Simulation summary

| crystal | system | method | remark | core-level As 3d5/2 binding energy (from the vacuum level of the adsorbate-free surface, calibrated to one measured line) [eV] |
|---|---|---|---|---|
| bare (110) face of GaAs | surface As atom (bonded to 3 Ga, and to Mo of the adsorbate; 0.2 Å below the adsorbate-free surface's top heavy atom) beside intact adsorbed MoF6, coverage 0.74 per nm² | r2SCAN ΔSCF on r2SCAN+rVV10 geometries | its lab check passed, but had no case like this; its calibration, in a metal, may not carry over | 45.93 |